{"compound": "Sc₄SSe₅", "space_group": "No. 12", "method": "r2SCAN meta-GGA", "d_min(Sc–first shell) [Å]": 2.571, "largest Sc–ligand distance in the first coordination shell [Å]": 2.779}
{"compound": "Ba₂SiTeSe₃", "space_group": "No. 11", "method": "SevenNet-l3i5+D3(BJ) (machine-learned potential)", "formation energy [eV atom⁻¹]": -1.41}
{"compound": "Pd₅Au", "space_group": "No. 123", "method": "EAM (force field)", "atomic volume [Å³ per atom]": 15.1}
{"compound": "NaFeClBr₃", "space_group": "No. 1", "system": "using the AgFeClBr₃ cell parameters", "method": "DFT (PBEsol)", "mean nearest-neighbour distance [Å]": 2.325, "average Na-site bond length (4 nearest neighbors) [Å]": 2.757}
{"compound": "BaNb₅O₈", "space_group": "No. 83", "system": "biaxially strained by +1.5% in the (001) plane, cell otherwise fixed", "method": "r2SCAN+SOC", "electronic DOS in a window of about ±0.4 eV centered on the Fermi energy [states/eV per atom]": 0.170}
{"compound": "KMg₄Sb₃", "space_group": "No. 166", "method": "HSE06 hybrid DFT", "theoretical Eg^dir [eV]": 1.354, "hole eff. mass (directional harmonic avg.) [m0]": 0.293}
{"compound": "Sc₃As₂S", "space_group": "No. 194", "method": "r2SCAN meta-GGA", "atomic volume [Å³ per atom]": 19.9}
{"compound": "TlHgBr3", "space_group": "Pm-3m", "method": "r2SCAN meta-GGA", "atomic volume [Å³ per atom]": 33.9}